Computed values

Q: What does CCSD(T)//PBE0-D3(BJ) give for the gas-phase reaction GeCl3(OAc) → GeCl3 + OAc (remark: not checked against measurements; the program warned about an electronic state)?
A: The bond dissociation energy at 298 K (as an enthalpy) is 380.4 kJ mol⁻¹.

Task: estimate the PBEsol result for non-polar orthorhombic (Pbcn) HfO2 with Gd on 6.25% of the cation sites and F on 3.12% of the anion sites (stress-free, one quasi-random Hf30Gd2O62F2 cell) (remark: not checked against measurements; 4f levels left out).
Answer: calculated band gap E_g (counting any defect levels) 4.73 eV

Q: What does r2SCAN-D4/SMD//B3LYP-D4 give for Al–O bond cleavage in Al(OH)₂(H₂O)-OAl(OH)₂(H₂O) (a cluster model of Al₂O₃) by H₂PO₄⁻ in aqueous solution (3 additional explicit waters, etchant concentration 1 mol/L, via initial coordination of the entering group to the metal) (remark: this method missed its lab check; includes the metal's uptake of water; the metal may hold too few waters; forms with a further bridge, which can be much lower, were left out)?
A: The complexation free energy at 25 °C (reactant complex minus separated reactants) is -38.6 kJ mol⁻¹, the G(TS1) − G(separated reactants) for Al–O bond formation with H transfer at 25 °C is -19.6 kJ mol⁻¹, the free energy of the second transition state (Al–O bond breaking) relative to the isolated reactants at 25 °C is -33.4 kJ mol⁻¹ and the free energy of the product complex with respect to the isolated reactants at 25 °C is -55.9 kJ mol⁻¹.

Task: estimate the r2SCAN result for a Ga atom (bonded to 5 O; 2.52 Å from the defect) at an O vacancy (charge +2; the missing O was bonded to 2 Ga and 1 Zn; nearest metals Zn at 2.4 Å, Ga at 2.5 Å, Ga at 2.8 Å, Ga at 2.9 Å and Zn at 3.3 Å) in amorphous ternary oxide containing gallium and zinc in a mole ratio of 2 to 1 (remark: not checked against measurements; a learned potential made the glass; without the cell's charged background, about 0.2 eV higher per unit of positive charge; with the core hole its sign may differ).
Answer: Ga 1s XPS binding energy shift (initial-state approximation) referenced to the mean of all Ga sites in the defect-free film 0.38 eV and initial-state ΔBE(Ga 1s) vs. the same atom without the defect 0.34 eV

Task: estimate the HSE06 result for a defect pair of the C vacancy and a P substitutional on Si in 3C-SiC (3C polytype, charge 0, spin 1/2, about Cs symmetry, nucleus: P with 3 C at 1.86 Å, part of the defect, 3.19 Å from the atom with the most spin) (remark: the isotropic part lacks core polarization).
Answer: ³¹P isotropic hyperfine interaction a_iso 7.07 MHz and dipolar ³¹P hyperfine coupling T (A∥ = A_iso + 2T) 4.05 MHz

Q: What does LC-ωPBE-D3(BJ)/SMD//B3LYP-D4 give for the HBr + Al(OH)₂(AsH₂)(H₂O) reaction yielding AsH₃ + AlBr(OH)₂(H₂O) in water (undissociated solutes at 1 mol L⁻¹ in pure water, no explicit solvent molecules) (remark: checked against only a few measurements)?
A: The change in Gibbs energy on reaction at 25 °C is -117.5 kJ mol⁻¹.

Task: estimate the PBE0-D3(BJ)//ωB97X-D3(BJ) result for the reactant complex of the gas-phase protolysis MoH2(EtCp)2 + HI → MoH(EtCp)2I + H2 (spin singlet) (remark: not checked against measurements).
Answer: enthalpy at 298 K with respect to the infinitely separated reactants -41.2 kJ mol⁻¹

Task: estimate the r2SCAN result for an In atom (bonded to 7 O; 3.92 Å from the defect) at interstitial H (charge -1; as H on metal; nearest metals In at 1.8 Å, In at 1.9 Å, In at 2.9 Å, In at 3.0 Å and Ga at 3.7 Å) in amorphous ternary oxide containing indium and gallium in a mole ratio of 2 to 1 (remark: not checked against measurements; a learned potential made the glass; usually not the lowest form at this charge; without the cell's charged background, about 0.2 eV higher per unit of positive charge; with the core hole its sign may differ).
Answer: In 1s XPS binding energy shift (initial-state approximation) referenced to the mean of all In sites in the defect-free film 0.24 eV and initial-state ΔBE(In 1s) vs. the same atom without the defect 0.02 eV

Task: estimate the PBEsol result for the band of the symmetric P-H stretch of PH2 bonded to Si (one mode per cell) at the reacting site after the step PH3(g) → PH2* + H* (at the two atoms of one dimer (bare Si and bare Si)) on clean Si₀.₇₅Ge₀.₂₅(001)(2×1) (2.4 nm² surface cell) (remark: the product may have lower forms).
Answer: avg. bond length (stretching bonds) 1.439 angstrom

Task: estimate the PBE0-D4//rev-vdW-DF2 result for the sublimation 1/2 Al2(C12H26N2O2)2(Me)2(s) → AlC13H29N2O2(g) (C12H26N2O2 has SMILES CN(C)CCN(CC(C)(C)[O-])CC(C)(C)[O-]) (P21/c molecular crystal with 2 formula units in the primitive unit cell) (remark: the same calculation in rev-vdW-DF2 missed its lab check on differences between like compounds).
Answer: magnitude of the static lattice energy (vibrations neglected) 142.8 kJ mol⁻¹ and sublimation enthalpy at 298 K, estimated as the static lattice energy magnitude minus 2RT 137.8 kJ mol⁻¹

Q: What does HSE06 ΔSCF give for a Si atom (bonded to 2 N at 1.71 to 1.72 Å and 2 Si at 2.32 to 2.37 Å; bonded to the added N; 1.3 Å into the Si from the interface) at a regular Si-Si bond with added N (charge -1; 1.0 Å into the Si from the interface) in a stack of SiO₂/Si(001) system with nitrogen incorporation (remark: atoms' shifts narrowly missed their lab check; one small model of the interface; the frozen core made Si's shifts 12% too large in test molecules)?
A: The Si 2p core-level shift relative to the same atom in the defect-free structure is -0.60 eV.

Q: What does r2SCAN with semicore states give for an O atom (bonded to 4 Zn at 1.91 to 2.00 Å) in amorphous ternary oxide containing gallium and zinc in a mole ratio of 1 to 2 (quenched structure 3, no defects) (remark: such values missed their lab check; a learned potential made the glass)?
A: The nuclear quadrupole coupling constant C_Q of ¹⁷O is 1.53 MHz.

Q: What does rev-vdW-DF2 give for the band of the rock of CH3 bonded to C (mixed with the rock of CH2 bonded to C and N; the 4th highest in wavenumber of 7 such; 3 modes per cell) at the reacting site after the step O-H* + Hf(NEt2)4 → O-Hf(NEt2)3* + HNEt2 on α-cristobalite SiO₂(101) surface with 4.9 single silanol groups per nm² (1.6 nm² surface cell) (remark: not checked against measurements; the product may have lower forms)?
A: The infrared intensity per cell for polarization perpendicular to the surface is 1.6 km/mol.

Task: estimate the rev-vdW-DF2 result for the band of the rock of CH3 bonded to O (4 modes per cell) at the reacting site after the step Si-H* + SiPh(OMe)3 → Si-SiPh(OMe)2* + MeOH on Si(100)-(2×1), with one H on each dimer atom (1.2 nm² cell) (remark: the product may have lower forms).
Answer: harmonic freq. (intensity-weighted avg.) 1159 cm-1

Q: What does r2SCAN give for a defect pair of a Zn substitutional on Ga and a Te substitutional on P in GaP (defect charge of 0) (remark: such values missed their lab check, which had only other elements; one k-point can split like atoms by about 0.3 eV)?
A: The mean initial-state P 2p binding energy shift of 3 atoms at 2.9 Å from the defect centre, relative to the pristine crystal is -0.34 eV, the mean initial-state Ga 2p binding energy shift of 3 atoms at 3.3 Å from the defect centre, relative to the pristine crystal is 0.22 eV, the mean initial-state Ga 2p binding energy shift of 5 atoms at 4.0 Å from the defect centre, relative to the pristine crystal is -0.05 eV and the mean initial-state Ga 2p binding energy shift of 3 atoms at 4.7 Å from the defect centre, relative to the pristine crystal is -0.14 eV.

Q: What does harmonic transition-state theory on rev-vdW-DF2 give for ligand dissociation over Al-terminated NiAl(100) (*Ni(CH₃NC(CH₃)NCH₂) → *Ni + *CH₃NC(CH₃)NCH₂) (remark: this method missed its lab check on barriers; the saddle has no imaginary mode on a rigid slab; an earlier saddle may be higher)?
A: The lg(k_fwd/s⁻¹) at 200 °C is 4.5, the lg(k_fwd/s⁻¹) at 300 °C is 5.9, the lg(k_fwd/s⁻¹) at 400 °C is 6.9 and the log10 of the site-normalized backward rate constant in s⁻¹ at unit coverages, 300 °C is 3.5.

Q: What does BEEF-vdW on rev-vdW-DF2 geometries give for an ordered monolayer of the phosphonic acid C11H23O3P (R-PO(OH)2 → RPO3H* + H*, R = undec-10-enyl, H* on a surface anion) on clean rutile TiO₂(110) (remark: this kind of calculation missed its lab check; sensitive to the slab's thickness; at one density or more, not every molecule is bonded to the surface; at one density or more, protons moved, so the layer isn't quite the equation's product)?
A: The optimal packing density among 2.61, 3.49 and 5.23 (lowest energy per molecule) is 2.61 molecules/nm².

Task: estimate the optB88-vdW//rev-vdW-DF2 result for the surface reaction Mo(C₆H₆)₂* → Mo(cyclo[CCHCHCHCHCH])(C₆H₆)* + H* on Mo(321) precovered to 10.8 × 10¹⁴ NH per cm² (supercell area of 1.67 nm²) (remark: the same calculation in rev-vdW-DF2 missed its lab check on clean surfaces' barriers; an adsorbed state may be short-lived; it may split as it lands).
Answer: forward barrier E_a,fwd, referenced to the adsorbed reactant 0.69 eV

Q: What does rev-vdW-DF2 give for the reaction Ir(CH2CH)(C2H4)(acac)* → Ir(C2H4)(acac)* + CH2CH* on Ir(100) (acac: acetylacetonate) (remark: this method puts whole depositions too far uphill)?
A: The reaction energy at infinite separation of the adsorbed species is -0.39 eV.

Task: estimate the DD-PBE0 on HSE06 geometries result for a defect pair of an O substitutional on N and a Hf substitutional on Al in AlN (charge +1, spin 1/2, about C1 symmetry, nucleus: Al with 4 N at 1.88 to 1.90 Å, 5.28 Å from the atom with the most spin) (remark: the isotropic part lacks core polarization).
Answer: ²⁷Al Fermi contact coupling A_iso 27.9 MHz and ²⁷Al anisotropic hyperfine constant b (A∥ = a + 2b) 1.48 MHz

Task: estimate the HSEsol result for a defect pair of an Y substitutional on Hf and a Ta substitutional on Hf in m-HfO₂ (most favourable atomic arrangement for each defect charge) (remark: not checked against measurements).
Answer: (+/0) defect level above the top of the valence band 0.26 eV, pressure dependence of the (+1/0) level above E_V, d(E_T − E_V)/dP 7 meV/GPa and shift per unit pressure of the (+1/0) trap depth measured from the conduction band edge, E_C − E_T 5 meV/GPa

Task: estimate the r2SCAN molecular dynamics result for the N recoil in Si₂N₂O (sinoite-type, c < b < a setting, 3-coordinated by Si, 200-atom cell, T = 0 K, PKA direction ~3° from [001], 63° from the closest bond direction, passing 0.2 Å from the N atom 4.8 Å ahead, one run, E_PKA = 61.6 eV).
Answer: excess potential energy over the defect-free crystal at t = 293.65 fs 32.17 eV and excess potential energy over the defect-free crystal at t = 437.34 fs 23.66 eV

Task: estimate the optB88-vdW//rev-vdW-DF2 result for CoCl adsorbed on Al/Co-terminated CoAl(110) precovered with 14.3 Al per nm² (0.91 nm² cell) (remark: the same calculation in rev-vdW-DF2 missed its lab check on clean surfaces; the surface itself rearranges; an adsorbed state may be short-lived).
Answer: formation energy, ΔE_form, using solid Co, HCl gas and H₂ gas as references -1.45 eV

Task: estimate the LAK on r2SCAN geometries result for an In atom (bonded to 6 O at 2.09 to 2.56 Å) in amorphous multicomponent oxide with In, Ga and Zn cations in a mole ratio of 3:2:1 (quenched structure 5, no defects) (remark: such values missed their lab check, which had only other elements; a learned potential made the glass).
Answer: C_Q(¹¹⁵In) -212 MHz